r2SCAN meta-GGA gives the (0001) surface of Mn5Si3-type Zr5Si3 (P63/mcm) (remark: on the ZrSi side of (0001), with the saddle 0.25 eV below the gas) an energy barrier for dissociating gaseous H₂ on the surface (r²SCAN) of 0 eV.
r2SCAN+rVV10 gives (NO2)AsF6 (P-1) an average volume per atom of 12 A^3/atom.
r2SCAN meta-GGA gives Ac5Rh2O12 (C2/m) (remark: the magnetic order is undecided) a total magnetic moment per atom of 0.2 μB/atom.
r2SCAN meta-GGA predicts that a neutral Cu vacancy defect in Cu₂SnSe₂S (Cmc2₁, no. 36) has a change in total supercell magnetisation on introducing a vacancy of 0.00 μ_B.
r2SCAN+rVV10 predicts that Hg₅Se (C2/m, no. 12) has a calculated density of 11.94 g/cc, an atomisation energy per atom of 1.11 eV per atom and an electronic density of states at the Fermi level N(EF) of 0.28 per eV per atom.
r2SCAN meta-GGA predicts that Sr2YAg5S6 (C2/m) has a calculated density of 5.34 g/cc, a formation energy with respect to competing phases of -4 meV per atom and an atomisation energy per atom of 4.05 eV per atom.
HSE06 with spin-orbit coupling where it matters, at 300 K predicts that ZnInAsTe (R3m, no. 160) has a m*_DOS,h (HSE06) of 0.63 m₀.
r2SCAN meta-GGA gives PbNi₂F₉ (P321, no. 150) a formation energy per atom of -2.0 eV per atom.
r2SCAN meta-GGA predicts that PbAl₃₀SiN₃₂ (P-43m, no. 215) (spin polarization neglected) has a calculated density of 3.64 g/cc and an atomisation energy per atom of 5.66 eV per atom.
RPBE gives the (0001) surface of Pd3Tl2S2 (R-3m) (remark: relaxed again to a volume 10% larger than its try's) a DFT-RPBE adsorption energy E_ads of H of 0.25 eV, an energy of adsorption of OH (GGA-RPBE) of 0.81 eV and an E_ads(H) − E_ads(OH) (RPBE) of -0.56 eV.
r2SCAN+rVV10 predicts that InGaSeS (P-3m1, no. 164) has an elastic shear modulus of 18 GPa and a Young's modulus (Y) of 46 GPa.
HSE06+D3 gives PrTeI (Pmmn, no. 59) a formation energy per atom of -1.6 eV per atom.
HSE06 hybrid DFT gives CuHg₂GaSe₄ (I-4, no. 82) a computed smallest direct band-gap energy Eg,dir of 0.44 eV and a computed band gap with SOC of 0.35 eV.
r2SCAN+rVV10 gives the (100) surface of Pb5Bi3 (Amm2) a surface energy σ of 0.4 J m-2.
r2SCAN meta-GGA predicts that Cl at an interstitial site in ZnTi₄N₃ (P6₃/mmc, no. 194) has a ΔV on adding one Cl atom of 10.1 Å3 and a change in total magnetic moment of the cell on adding one Cl atom of 0.00 μ_B.
r2SCAN meta-GGA gives the (101) surface of SrAcRh (Pnma) a surface energy σ of 0.5 J m-2.